DFT results

Calculations on S incorporated on the O sublattice (S(O)) (site 1 of 2) in Ca5VO6 in C2/m, no. 12 (1 in 24) with r2SCAN+rVV10 (remark: not the ground state; doubtful: it includes the strain energy of another functional's geometry) yield a substitution energy of 3.31 eV.

With DFT-r2SCAN, we obtain for Co substituting for Pt (next to 5 Al and 7 Pt) in Pt5Al3 in Pbam (1 in 20) a substitution energy of 1.07 eV.

With DFT-PBEsol, we obtain for Al incorporated on the Ge sublattice (Al(Ge)) in BaAu3Ge in C2/m, no. 12 (1 in 6) a substitution energy of -0.35 eV.

With DFT-PBEsol, we obtain for Zr substituting for Ta in TaB in Cmcm (1 in 14) a substitution energy of 0.23 eV.